As1 Bi1 Ga1 In1 [P-4m2, No. 115], (2,2) superlattice
functional: TASK
density of states within about 0.4 eV of the Fermi level: 0.057 states/eV per atom

Ag1 Zr4 [I4/mmm, No. 139]
functional: HSEsol
volume: 21 Å³ per atom